DFT results

- CuInTe2 (R3m): DFT-PBEsol frequency of the lowest Γ-point optical mode (negative values denote imaginary frequencies) 30.85 1/cm
- Ga<sub>6</sub>AlN<sub>7</sub> (R3m): DFT-r2SCAN frequency of the lowest Γ-point optical mode (negative values denote imaginary frequencies) 69.33 1/cm, isotropic average of the lattice thermal conductivity tensor at 300 K 128.6 W/m-K, κ<sub>L</sub> (⊥ c, 300 K) 146.3 W/m-K, c-axis lattice thermal conductivity at 300 K 93.05 W/m-K, directionally averaged lattice thermal conductivity at 300 K without isotope scattering 150.8 W/m-K
- Cd<sub>6</sub>ZnTe<sub>7</sub> (R3m): DFT-HSE06 frequency of the lowest Γ-point optical mode (negative values denote imaginary frequencies) 17.60 1/cm
- BaMgZn<sub>2</sub> (Amm2): DFT-PBEsol frequency of the lowest Γ-point optical mode (negative values denote imaginary frequencies) 68.24 1/cm